Q: What does DFT (r2SCAN) give for Ti$_3$CS (Cmcm)?
A: The average atomic basin volume of titanium from Bader analysis is 10.5 Å3, the average atomic basin volume of carbon from Bader analysis is 13.4 Å3 and the average atomic basin volume of sulfur from Bader analysis is 19.5 Å3.